crystal & space group & case & theory & result \\
\hline
PdCuSb2 & P-3m1 & - & r²SCAN & ρλ product along [001] 13.17 10⁻¹⁶ Ω m² \\
gold gallium selenide (AuGaSe2) & I-42d, #122 & - & PBEsol & V/N 24.2 Å³ per atom \\
MgCs2I3Cl & Immm, #71 & - & EV93 & mean clamped-ion dielectric constant 3.083; n_avg (long-wavelength limit, mean over directions) 1.756 \\
Zn3PCl3 & Pm, #6 & - & LDA & mean clamped-ion dielectric constant 4.574; n_avg (long-wavelength limit, mean over directions) 2.139 \\
Hf3Sn & P63/mmc & - & vdW-DF3-opt1 & V/N 21.0 Å³ per atom \\
zirconium titanium gold nitride (Zr2TiAuN) & P4/mmm, #123 & - & MACE-MPA-0 (machine-learned potential) & E_f -0.98 eV/atom \\
cadmium zinc selenide (Cd3ZnSe4) & R3m, #160 & under 1 GPa & Stillinger-Weber (force field) & frequency of the lowest Γ-point optical mode (negative values denote imaginary frequencies) 46.98 cm⁻¹ \\
Mg-Cu-Ni-Al compound MgCuNiAl & F-43m, #216 & - & PBEsol & elastic constant C44 89.51 GPa; polarization-averaged intraband plasma energy 7.421 eV; product of resistivity and electron mean free path, averaged over directions 7.925 10⁻¹⁶ Ω m²; ν_H 0.293; isotropic aggregate V_P 5.958 km/s; polycrystalline transverse sound velocity 3.222 km/s \\